First-principles data

According to r2SCAN, polar orthorhombic (Pca21) Hf0.5Zr0.5O2 with Pb on 6.25% of the cation sites and compensating vacancies on 3.12% of the O sites (stress-free, one quasi-random Hf15Zr15Pb2O62 cell, single domain, axis 1 the long one and 3 along the polarization as counted from fluorite) (remark: not checked against measurements) has an elastic tensor component C11 of 330 GPa, an elastic tensor component C22 of 343 GPa, an elastic tensor component C33 of 345 GPa, an elastic tensor component C23 of 112 GPa, an elastic tensor component C13 of 93 GPa and an elastic tensor component C12 of 118 GPa. At the PBEsol level, yttrium-doped HfO2 in the polar Pca2_1 phase, Y on 6.25% of cation sites with compensating V_O on 1.56% of O sites ((001) film, +1% biaxial strain, Hf30Y2O63 SQS cell, single domain, axis 1 = long axis, axis 3 ∥ P (fluorite reference)) (remark: not checked against measurements) shows an elastic tensor component C11 of 324 GPa, an elastic tensor component C22 of 370 GPa, an elastic tensor component C33 of 360 GPa, an elastic tensor component C23 of 118 GPa, an elastic tensor component C13 of 100 GPa and an elastic tensor component C12 of 120 GPa. At the r²SCAN+rVV10 level, wurtzite AlN co-doped with Zn (16.7% of cation sites) and Hf (16.7% of cation sites) ((0001) film, biaxial strain ε = -3%, one Al32Zn8Hf8N48 quasirandom cell, no domain walls) (remark: not checked against measurements) shows an elastic tensor component C11 of 351 GPa, an elastic tensor component C12 of 170 GPa, an elastic tensor component C13 of 129 GPa, an elastic tensor component C33 of 337 GPa and an elastic tensor component C44 of 77 GPa. According to PBEsol, Hf0.5Zr0.5O2 in the polar orthorhombic Pca2_1 structure with Al replacing 12.5% and Ge replacing 6.25% of the cations, charge-balanced by vacancies on 3.12% of the O sites (mechanically free, single Hf13Zr13Al4Ge2O62 SQS, monodomain, long axis as 1, polarization as 3, sign of P taken from the fluorite reference) (remark: not checked against measurements; the polar phase is strongly distorted) has an elastic tensor component C11 of 239 GPa, an elastic tensor component C22 of 310 GPa, an elastic tensor component C33 of 297 GPa, an elastic tensor component C23 of 115 GPa, an elastic tensor component C13 of 67 GPa and an elastic tensor component C12 of 98 GPa. According to PBEsol, wurtzite AlN co-doped with Mg (4.17% of cation sites) and Ta (2.08% of cation sites) (zero stress, one Al45Mg2TaN48 special quasirandom structure (SQS), single-domain) (remark: not checked against measurements) has an elastic tensor component C11 of 361 GPa, an elastic tensor component C12 of 135 GPa, an elastic tensor component C13 of 109 GPa, an elastic tensor component C33 of 325 GPa and an elastic tensor component C44 of 106 GPa. According to r²SCAN+rVV10, ZrO2 in the polar orthorhombic Pca2_1 structure with La replacing 6.25% and Ge replacing 3.12% of the cations, charge-balanced by vacancies on 1.56% of the O sites (mechanically free, single Zr29La2GeO63 SQS, monodomain, long axis as 1, polarization as 3, sign of P taken from the fluorite reference) (remark: not checked against measurements) has an elastic tensor component C11 of 330 GPa, an elastic tensor component C22 of 370 GPa, an elastic tensor component C33 of 372 GPa, an elastic tensor component C23 of 131 GPa, an elastic tensor component C13 of 116 GPa and an elastic tensor component C12 of 133 GPa. According to PBEsol, Hf0.5Zr0.5O2 in the polar orthorhombic Pca2_1 phase ((011) film, +3% biaxial strain, Hf16Zr16O64 SQS cell, single domain, axis 1 = long axis, axis 3 ∥ P (fluorite reference)) (remark: not checked against measurements) has an elastic tensor component C11 of 192 GPa, an elastic tensor component C22 of 333 GPa, an elastic tensor component C33 of 336 GPa, an elastic tensor component C23 of 98 GPa, an elastic tensor component C13 of 40 GPa and an elastic tensor component C12 of 67 GPa. At the PBEsol level, wurtzite AlN with Li on 12.5% of the cation sites and Si on 25% of the cation sites (stress-free, one quasi-random Al30Si12Li6N48 cell, single domain) (remark: not checked against measurements) shows an elastic tensor component C11 of 341 GPa, an elastic tensor component C12 of 117 GPa, an elastic tensor component C13 of 99 GPa, an elastic tensor component C33 of 320 GPa and an elastic tensor component C44 of 104 GPa.